Computed values

When an In atom (neighbours O at 2.11, 2.14, 2.32, 2.43 and 2.56 Å; H at 1.79 Å; nearest metal Ga at 3.01 Å; 1.79 Å from the defect) at interstitial H (charge -1; as H on metal; nearest metals In at 1.8 Å, Ga at 2.8 Å, In at 3.1 Å, In at 3.1 Å and Zn at 3.2 Å) in reduced-density amorphous InGaZnO₄ (ρ = 4.75 g cm⁻³) is calculated with HSE06 ΔSCF on r²SCAN geometries (remark: not checked against measurements; a learned potential made the glass; usually not the lowest form at this charge; without the cell's charged background, about 0.2 eV higher per unit of positive charge), the In 3d core-level shift (CLS) from the mean In binding energy in the pristine film is -0.13 eV.